Simulation summary

Hf<sub>4</sub>AlSi<sub>4</sub> (11-2) surface [C2/m], terminated by Si over Hf by DFT (r2SCAN) -> E<sub>vac</sub> − E<sub>F</sub> 4.38 eV